DFT results

compound & symmetry & system & theory & remark & highest optical phonon frequency at Γ [cm⁻¹] \\
\hline
Ba2HFI2 & No. 115 & - & DFT (PBEsol) & without LO-TO splitting & 760 \\
orthorhombic Zn$_2$Cd$_2$S$_3$Se & Cmm2 & uniaxial [010] strain of +3.6% & r2SCAN meta-GGA & without LO-TO splitting & 290 \\
rhombohedral ZnCd$_2$BeTe$_4$ & R3m & +3% equibiaxial strain in (0001) & HSE06 hybrid DFT & without LO-TO splitting & 472 \\
tetragonal Pt$_5$Fe$_4$ & I4/mmm & - & EAM (force field) & without LO-TO splitting & 279 \\